Computed values

Q: What does PET-OMAD-S (machine-learned potential) give for Nb2C (P-3m1)?
A: The elastic stiffness c44 is 36.75 GPa, the polycrystalline Poisson's ratio ν (Hill average) is 0.353, the longitudinal acoustic velocity (polycrystalline average) is 5.819 km s⁻¹, the v_t (polycrystal) is 2.773 km s⁻¹ and the θ_D^el is 386.9 K.
When NbC0.5 (alloy, rhombic) is measured, the Debye temperature is 662 K (calorimetric).

Q: What does PET-MAD-S 1.6 (machine-learned potential) give for MoTaW₂ (Pmmm, No. 47)?
A: The incompressibility is 203 GPa.